DFT results

At the revTPSS level, WRu2Pt (Amm2) (-2% biaxial strain in the (001) plane) shows a volume of 14.0 Å³ per atom. According to DFT-PBEsol, Cr2Mn (C2/m) (+1.5% biaxial strain in the (010) plane) has a volume of 11.1 Å³ per atom. At the mBEEF level, PdAg4Zn4 (I4/mmm) shows a volume of 15.6 Å³ per atom. At the DFT-HSE06 level, Ba2BiTaO6 (C2/m) (-0.75% uniaxial strain along [001]) shows a volume of 15.6 Å³ per atom. According to DFT-PBEsol, Co3NiIn12 (Amm2) (at 1.5 GPa) has a volume of 19.8 Å³ per atom. At the MACE-MPA-0 (machine-learned potential) level, Ba3Sr3Ir3Al2Ga (Cm) (+1.6% uniaxial strain along [010]) shows a volume of 35.6 Å³ per atom. At the SCAN+rVV10 level, CaSrSc4O8 (P-31m) shows a volume of 16.2 Å³ per atom. According to r2SCAN+rVV10, GeH2F2 (C2/m) (remark: doubtful) has a volume of 13.5 Å³ per atom. At the r2SCAN+rVV10 level, Sr4Ni3P (Pmm2) shows a volume of 25.3 Å³ per atom. According to DFT-r2SCAN, La3CuSnSe7 (P63) has a volume of 26.6 Å³ per atom. According to MACE-MPA-0 (machine-learned potential), CoIn4Ni8 (C2/m) has a volume of 13.7 Å³ per atom. At the DFT-HSE06 level, BaSnF6 (Fm-3m) (-0.8% biaxial strain in the (111) plane) shows a volume of 23.6 Å³ per atom. At the EAM (force field) level, FePt6Au (P4/mmm) shows a volume of 14.7 Å³ per atom. According to MACE-MPA-0+D3(BJ) (machine-learned potential), Sr2SiGeH12 (R-3m) (-1.2% biaxial strain in the (0001) plane) has a volume of 10.1 Å³ per atom. At the PET-OMat-S (machine-learned potential) level, TaNb3As2N2 (Cm) (at 1.5 GPa) shows a volume of 14.2 Å³ per atom. At the DFT-PBEsol level, Mn2Hf2CSi2 (I4/mmm) shows a volume of 13.3 Å³ per atom.